Calculated properties

| Crystal | Symmetry | Case | Theory | Result |
|---|---|---|---|---|
| Pt2Mo2SeTe7 | Pm | - | rVV10 | electronic DOS in a window of about ±0.4 eV centered on the Fermi energy 0.469 states/eV per atom |
| ZnSnS2 | No. 140 | using the SnZnSe2 cell parameters | r²SCAN | electronic DOS in a window of about ±0.4 eV centered on the Fermi energy 0.502 states/eV per atom |
| Pd3P | Pnma | +1.6% uniaxial strain along [010] | r²SCAN | electronic DOS in a window of about ±0.4 eV centered on the Fermi energy 0.363 states/eV per atom; elastic strain energy 1.337 meV per atom; tension-positive uniaxial stress 1.845 GPa |
| SnSTe | No. 216 | - | PBE+SOC | electronic DOS in a window of about ±0.4 eV centered on the Fermi energy 0.319 states/eV per atom |
| Ni8CoFe3 | No. 10 | - | DFT-LDA | electronic DOS in a window of about ±0.4 eV centered on the Fermi energy 0.886 states/eV per atom; spin polarization around the Fermi energy -46.91 %; largest single-site spin moment (m_max) 2.695 μB |
| alpha-Ta5Si3 | I4/mcm | - | GGA-PBE | electronic DOS in a window of about ±0.4 eV centered on the Fermi energy 0.375 states/eV per atom |
| Ti2Pt3Se10 | P-3m1 | - | GFN1-xTB (tight binding) | electronic DOS in a window of about ±0.4 eV centered on the Fermi energy 0.842 states/eV per atom |
| CrNaK3Cl6 | No. 166 | external pressure of 2 GPa | DFT-LDA | electronic DOS in a window of about ±0.4 eV centered on the Fermi energy 0.215 states/eV per atom; spin polarization around the Fermi energy 100 %; largest single-site spin moment (m_max) 3.930 μB |